Sn substituting for Zr (site 4 of 4) in Zr4VCN4 (space group Cm) (1 in 12) was studied in PET-OMat-S (machine-learned potential), where its substitution energy equals 6.2 eV. Within hybrid DFT (HSE06), silver substituting for iridium (AgIr) in IrGe4 (space group P3121) (1/6 substitution) is found to have a substitution energy of 3.1 eV.